First-principles data

monoclinic Hf2Sb3Te in Cm by r2SCAN+rVV10 → Te-site Vzz -5.54 ×10²¹ V/m², asymmetry parameter of the electric field gradient at Te 0.02